Cu2ZrSb2 (P-3m1); revPBE; near-Fermi-level density of states (DOS, window half-width ≈ 0.2 eV) 0.375 states/eV per atom